First-principles data

According to DFT (PBEsol), a substitutional Cu impurity at the Ni site in TaNi3 intermetallic (space group Pm-3n, no. 223) (1 in 24) has an electronic density of states near the Fermi level (within about 0.4 eV) of 0.831 states/eV per atom.